Simulation summary

formula	case	functional	remark	result
α-quartz SiO2(0001) with 9.7 geminal silanols per nm²	etch step (*O)SiCl3 + HCl(g) + H2O(g) → *OH + H2O(g) + SiCl4(g) (HCl breaking the last Si-O back bond, with H2O as the proton's relay; once the site has reacted with 1 HCl), 1.44 nm² cell	HSE06-D3(BJ)//r2SCAN+rVV10	-	calculated gap of the thin slab with its surface states (before the step) 7.48 eV; highest occupied level of the slab (before the step, relative to vacuum) -8.95 eV; lowest unoccupied level of the slab (before the step, relative to vacuum) -1.47 eV; calculated gap of the thin slab with its surface states (after the step, with any gaseous product gone) 7.43 eV; highest occupied level of the slab (after the step, with any gaseous product gone, relative to vacuum) -9.07 eV; lowest unoccupied level of the slab (after the step, with any gaseous product gone, relative to vacuum) -1.64 eV
fluorinated bixbyite In₂O₃(111) at a bridging F coverage of 3.4 nm⁻²	etch step *InF + *O + HF(g) + H2O(g) → *InF-F + *O-H + H2O(g) (HF splitting its H-F bond over InF and O, with H2O as the proton's relay), at a site with one In that starts bonded to O at 2.15, O at 2.16, O at 2.20, O at 2.25, O at 2.27 and F at 2.28 Å, 1.78 nm² cell	HSE06-D3(BJ)//r2SCAN+rVV10	-	calculated gap of the thin slab with its surface states (before the step) 2.70 eV; highest occupied level of the slab (before the step, relative to vacuum) -7.98 eV; lowest unoccupied level of the slab (before the step, relative to vacuum) -5.27 eV
clean (101̄0) face of ZnO in the wurtzite structure	etch step CF4(g) → CF3 (on 1 O) + F (on 2 Zn) (CF4 breaking its C-F bond), 1.34 nm² surface cell	HSE06-D3(BJ)//r2SCAN+rVV10	-	calculated gap of the thin slab with its surface states (before the step) 2.51 eV; highest occupied level of the slab (before the step, relative to vacuum) -6.72 eV; lowest unoccupied level of the slab (before the step, relative to vacuum) -4.22 eV; calculated gap of the thin slab with its surface states (at the transition state) 2.52 eV; calculated gap of the thin slab with its surface states (with the products adsorbed) 2.54 eV
bare Si0.5Ge0.5(100), with buckled dimers (p(2×2))	etch step Cl2(g) → Cl (on 1 Ge) + Cl (on 1 Si) (Cl2 breaking its Cl-Cl bond), 1.22 nm² cell	HSE06-D3(BJ)//r2SCAN+rVV10	its k-points omit Γ, so the gap may be too wide; one random arrangement of the alloy	calculated gap of the thin slab with its surface states (before the step) 0.92 eV; highest occupied level of the slab (before the step, relative to vacuum) -5.43 eV; lowest unoccupied level of the slab (before the step, relative to vacuum) -4.51 eV; calculated gap of the thin slab with its surface states (with the products adsorbed) 1.02 eV
(111)-oriented Si with 100% of its top-layer atoms carrying one CH₃ apiece	etch step (*Si)3Si(CH3) + H2O(g) + H2O(g) → (*Si)2Si(CH3)(OH) + *SiH + H2O(g) (H2O breaking the Si-Si back bond, with a second H2O as the proton's relay), 1.15 nm² surface cell	HSE06-D3(BJ)//r2SCAN+rVV10	its k-points omit Γ, so the gap may be too wide; the saddle covers only a later part of the step	calculated gap of the thin slab with its surface states (at the transition state) 1.82 eV
clean Si(001)-2×1, strained by −3.0% in its plane	neutral C atom on Si's site, 2.22 nm² supercell	HSE06-D3(BJ)//r2SCAN+rVV10	its k-points omit Γ, so the gap may be too wide	calculated gap of the thin slab with its surface states (with C in the top atomic layer) 1.02 eV; highest occupied level of the slab (with C in the top atomic layer, relative to vacuum) -5.39 eV; lowest unoccupied level of the slab (with C in the top atomic layer, relative to vacuum) -4.38 eV; calculated gap of the thin slab with its surface states (with C in the second atomic layer) 1.04 eV; highest occupied level of the slab (with C in the second atomic layer, relative to vacuum) -5.46 eV; lowest unoccupied level of the slab (with C in the second atomic layer, relative to vacuum) -4.42 eV
β-Si₃N₄(0001) with a mixed termination of 6.0 NH₂ nm⁻² and 6.0 NH nm⁻²	etch step (*N)2(*NH)Ge(NH2) + HF(g) → (*N)2(*NH)GeF + NH3(g) (HF replacing NH2; Ge in place of the reacting Si atom), 1.50 nm² surface cell	HSE06-D3(BJ)//r2SCAN+rVV10	-	calculated gap of the thin slab with its surface states (before the step) 4.15 eV; highest occupied level of the slab (before the step, relative to vacuum) -4.89 eV; lowest unoccupied level of the slab (before the step, relative to vacuum) -0.75 eV; calculated gap of the thin slab with its surface states (after the step, with any gaseous product gone) 4.39 eV; highest occupied level of the slab (after the step, with any gaseous product gone, relative to vacuum) -5.09 eV; lowest unoccupied level of the slab (after the step, with any gaseous product gone, relative to vacuum) -0.70 eV
InGaZnO₄ (amorphous, bare surface)	reaction MoO2Cl2 → MoO2Cl* + Cl* (dissociative adsorption), 1.16 nm² supercell	HSE06-D3(BJ)//r2SCAN+rVV10	one patch of a glass that a learned potential made	calculated gap of the thin slab with its surface states (before the step) 2.99 eV; highest occupied level of the slab (before the step, relative to vacuum) -8.03 eV; lowest unoccupied level of the slab (before the step, relative to vacuum) -5.04 eV; calculated gap of the thin slab with its surface states (at the transition state) 2.76 eV; calculated gap of the thin slab with its surface states (with the products adsorbed) 2.74 eV
Ge(111) surface with each topmost Ge atom bonded to one H atom	etch step (*Ge)3GeH + HF(g) + H2O(g) → (*Ge)2GeHF + *GeH + H2O(g) (HF breaking the Ge-Ge back bond, with H2O as the proton's relay), 1.25 nm² surface cell	HSE06-D3(BJ)//r2SCAN+rVV10	its k-points omit Γ, so the gap may be too wide	calculated gap of the thin slab with its surface states (before the step) 1.82 eV; highest occupied level of the slab (before the step, relative to vacuum) -4.86 eV; lowest unoccupied level of the slab (before the step, relative to vacuum) -3.04 eV; calculated gap of the thin slab with its surface states (at the transition state) 1.78 eV; calculated gap of the thin slab with its surface states (after the step, with any gaseous product gone) 1.88 eV; highest occupied level of the slab (after the step, with any gaseous product gone, relative to vacuum) -5.12 eV
fluorinated β-Ga2O3(010), with 2.9 terminal F and 8.7 bridging F per nm²	etch step *GaF2 + HCl(g) → *GaF2-Cl + H (on 1 F) (HCl splitting its H-Cl bond), at a site with one Ga that starts bonded to F at 1.75, F at 1.99, O at 1.87, O at 1.87 and O at 2.05 Å, 1.37 nm² cell	HSE06-D3(BJ)//r2SCAN+rVV10	the path only exchanges a proton, and ends with the molecule whole; the surface is metastable, as it has a lower form	calculated gap of the thin slab with its surface states (at the transition state) 4.36 eV; calculated gap of the thin slab with its surface states (with the products adsorbed) 3.95 eV
a-Si₂N₂O slab carrying 1.7 NH₂, 3.4 OH and 3.4 NH per nm² of surface	etch step (*NH)2(*O)Si(OH) + HCl(g) → (*NH)2(*O)SiCl + H2O(g) (HCl replacing OH), at the Si atom initially bonded to two O (1.62, 1.66 Å) and two N (1.70, 1.73 Å), 1.62 Å bond cleaved, 1.18 nm² surface cell	HSE06-D3(BJ)//r2SCAN+rVV10	its edge-sharing tetrahedra may be unusually reactive; one patch of a glass that a learned potential made; one site of one small amorphous model; the surface is metastable, as it has a lower form	calculated gap of the thin slab with its surface states (after the step, with any gaseous product gone) 5.20 eV; highest occupied level of the slab (after the step, with any gaseous product gone, relative to vacuum) -6.23 eV; lowest unoccupied level of the slab (after the step, with any gaseous product gone, relative to vacuum) -1.03 eV
hydrogen-covered (0001̄) surface of 4H-SiC	neutral Ga atom on Si's site, 0.98 nm² supercell	HSE06-D3(BJ)//r2SCAN+rVV10	a state is metallic, and so sensitive to the k-mesh; its electronic state is in doubt; its k-points omit Γ, so the gap may be too wide	calculated gap of the thin slab with its surface states (with Ga in the sixth atomic layer) 0.12 eV; highest occupied level of the slab (with Ga in the sixth atomic layer, relative to vacuum) -4.40 eV; lowest unoccupied level of the slab (with Ga in the sixth atomic layer, relative to vacuum) -4.28 eV
AlN(10-10), with one NH2 on each top Al and one H on each top N	reaction N-AlMe(OiPr)* + N → N-Al(OiPr)(CH2)* + NH (hydrogen abstraction by a radical; following N-H* + AlMe2(OiPr) → N-AlMe(OiPr)* + CH4; the grafted Al is bonded to one N and one NH2 of the surface), 0.93 nm² cell	HSE06-D3(BJ)//r2SCAN+rVV10	-	calculated gap of the thin slab with its surface states (before the step) 4.92 eV; highest occupied level of the slab (before the step, relative to vacuum) -5.89 eV; lowest unoccupied level of the slab (before the step, relative to vacuum) -0.97 eV; calculated gap of the thin slab with its surface states (at the transition state) 3.36 eV; calculated gap of the thin slab with its surface states (after the step, with any gaseous product gone) 3.60 eV; highest occupied level of the slab (after the step, with any gaseous product gone, relative to vacuum) -5.80 eV